DFT results

Compound; Space group; System; Theory; Remark; HSE06 migration barrier of interstitial Cu along the lowest-energy path [eV]
MnAs2O6; P-31m; -; HSE06 (on a learned potential's structures, which DFT didn't relax again where its forces were small, with any size correction from that potential's own relaxations, and in HSE06's lattice); -; 0.087
Ruddlesden–Popper Sr3Ti2O7; I4/mmm; -; HSE06 (on a learned potential's structures, which DFT didn't relax again where its forces were small, with any size correction from that potential's own relaxations, and in HSE06's lattice); -; 0.202
Li2ZnSnO4; P2/m; -; HSE06 (on a learned potential's structures, which DFT didn't relax again where its forces were small, with any size correction from that potential's own relaxations, and in HSE06's lattice); -; 0.925
magnesite (MgCO3); -; ion: Cu, by: interstitial, directions: 1; a search for hops corrected in HSE06 (with a learned potential, which alone relaxed some or all structures); -; 0.846
La3GdO6; Ia-3; ion: Cu, by: interstitial, directions: 1; a search for hops corrected in HSE06 (with a learned potential, which alone relaxed some or all structures); -; 1.376
Sr2BiVO6; Cmc21; -; HSE06 (on a learned potential's structures, which DFT didn't relax again where its forces were small, with any size correction from that potential's own relaxations, and in HSE06's lattice); -; 0.216
SrCo4O8; R-3m; -; HSE06 (on a learned potential's structures, which DFT didn't relax again where its forces were small, with any size correction from that potential's own relaxations, and in HSE06's lattice); -; 0.677
Mn2Mo3O8; P6_3mc; -; HSE06 (on a learned potential's structures, which DFT didn't relax again where its forces were small, with any size correction from that potential's own relaxations, and in HSE06's lattice); -; 0.694
Al2VO5; Cmcm; -; a search for hops corrected in HSE06 (with a learned potential, which alone relaxed some or all structures); -; 1.185
K4Hf5O12; P-3m1; -; a search for hops corrected in HSE06 (with a learned potential, which alone relaxed some or all structures); -; 1.313
high-temperature BaSiO3; -; -; HSE06 (on a learned potential's structures, which DFT didn't relax again where its forces were small, with any size correction from that potential's own relaxations, and in HSE06's lattice); -; 0.301
HgZn3O4; Pmn2_1; -; a search for hops corrected in HSE06 (with a learned potential, which alone relaxed some or all structures); -; 0.871
In4Sb2O9; Pbam; -; a search for hops corrected in HSE06 (with a learned potential, which alone relaxed some or all structures); here with no correction for the supercell's size; 0.816
orthorhombic LaYO3; -; -; HSE06 (on a learned potential's structures, which DFT didn't relax again where its forces were small, with any size correction from that potential's own relaxations, and in HSE06's lattice); -; 0.298
FeGa2O4; Imma; -; HSE06 (on a learned potential's structures, which DFT didn't relax again where its forces were small, with any size correction from that potential's own relaxations, and in HSE06's lattice); -; 0.474
CaFeO(AsO4); P212121; -; HSE06 (on a learned potential's structures, which DFT didn't relax again where its forces were small, with any size correction from that potential's own relaxations, and in HSE06's lattice); -; 1.215
La2Pd2O7; Fd-3m; ion: Cu, by: interstitial, directions: 1; a search for hops corrected in HSE06 (with a learned potential, which alone relaxed some or all structures); here with no correction for the supercell's size; 1.615
zircon-type YVO4; -; ion: Cu, by: interstitial, directions: 1; a search for hops corrected in HSE06 (with a learned potential, which alone relaxed some or all structures); -; 0.054
MnSb2O6; P321; -; HSE06 (on a learned potential's structures, which DFT didn't relax again where its forces were small, with any size correction from that potential's own relaxations, and in HSE06's lattice); -; 0.488
euclase (BeAlSiO4(OH)); -; -; a search for hops corrected in HSE06 (with a learned potential, which alone relaxed some or all structures); -; 0.483
Ho2C2Se; C2/c; -; a search for hops corrected in HSE06 (with a learned potential, which alone relaxed some or all structures); -; 0.885
beta-Co2SiO4; -; -; HSE06 (on a learned potential's structures, which DFT didn't relax again where its forces were small, with any size correction from that potential's own relaxations, and in HSE06's lattice); -; 1.537
brownmillerite Ca2Al2O5; -; -; a search for hops corrected in HSE06 (with a learned potential, which alone relaxed some or all structures); here with no correction for the supercell's size; 0.458
Co3Fe4(PO4)6; P-1; ion: Cu, by: interstitial, directions: 1; a search for hops corrected in HSE06 (with a learned potential, which alone relaxed some or all structures); -; 1.641
zircon LuVO4; -; -; HSE06 (on a learned potential's structures, which DFT didn't relax again where its forces were small, with any size correction from that potential's own relaxations, and in HSE06's lattice); -; 0.055
LaVO4; I41/a; -; HSE06 (on a learned potential's structures, which DFT didn't relax again where its forces were small, with any size correction from that potential's own relaxations, and in HSE06's lattice); -; 0.979
Ba3Hf2O7; I4/mmm; -; HSE06 (on a learned potential's structures, which DFT didn't relax again where its forces were small, with any size correction from that potential's own relaxations, and in HSE06's lattice); -; 0.455
Ga2SnO4; Ama2; -; HSE06 (on a learned potential's structures, which DFT didn't relax again where its forces were small, with any size correction from that potential's own relaxations, and in HSE06's lattice); -; 0.678
Mn2V3O8; C2/m; -; HSE06 (on a learned potential's structures, which DFT didn't relax again where its forces were small, with any size correction from that potential's own relaxations, and in HSE06's lattice); -; 0.125
CsPaO3; Pm-3m; ion: Cu, by: interstitial, directions: 1; a search for hops corrected in HSE06 (with a learned potential, which alone relaxed some or all structures); -; 1.245
beta-Y2Si2O7; -; -; a search for hops corrected in HSE06 (with a learned potential, which alone relaxed some or all structures); -; 0.43
Mg3MoO6; R-3; ion: Cu, by: interstitial, directions: 1; a search for hops corrected in HSE06 (with a learned potential, which alone relaxed some or all structures); here with no correction for the supercell's size; 0.597